First-principles data

YAuSTe in R-3m
functional: rev-vdW-DF2
volume per atom: 26.6 A^3/atom

Ba2Sc2O5 in P4/mmm, at 3 GPa
functional: HSE
calculated lowest direct bandgap: 3.015 eV

Mn2NiFeO6 in R3
functional: GGA-PBEsol
remark: not the ground state; doubtful: the cell isn't fully relaxed
calculated band gap Eg: 0.00 eV

Li3Ge in Fm-3m
functional: RPA@PBEsol
remark: doubtful: it includes the strain energy of another functional's geometry
E_f: -0.33 eV per atom

CaAs in Fm-3m
functional: GGA-PBEsol
calculated band gap Eg: 0.00 eV

CoAu5 in P4/mmm, +1.5% biaxial strain in the (001) plane
functional: GGA-PBEsol
volume per atom: 16.1 A^3/atom

Al4NiAg2 in R-3m
functional: GGA-PBEsol
lowest zone-center optical phonon frequency (negative if imaginary): 51.83 cm-1

C6H7NO3 in P21/m
functional: LDA
remark: doubtful: it includes the strain energy of another functional's geometry
E_f: -0.40 eV per atom

HgZn2S2Te in I-4m2, pressure: 1.5 GPa
functional: GGA-PBEsol
calculated lowest direct bandgap: 0.456 eV

CoNiCuAl2 in P3m1
functional: PET-OMat-S (machine-learned potential)
volume per atom: 13.3 A^3/atom

NiPtSi2 in Pm
functional: r²SCAN
calculated band gap Eg: 0.00 eV

HgZn2Se2Te in Cm
functional: WC
mh* (harmonic average over directions): 0.117 m0

MoGd2O2 in I4/mmm
functional: PET-OMat-S (machine-learned potential)
remark: without LO-TO splitting
ω_max(Γ): 464 cm-1

CoAl7MoW2 in Cm
functional: r2SCAN+rVV10
volume per atom: 14.4 A^3/atom

Bi2RuO6 in C2/m, (100) plane strained biaxially by -0.8%
functional: GGA-PBEsol
volume per atom: 13.0 A^3/atom

PbNa2F2I4 in I4/mmm
functional: SevenNet-l3i5 (machine-learned potential)
volume per atom: 32.0 A^3/atom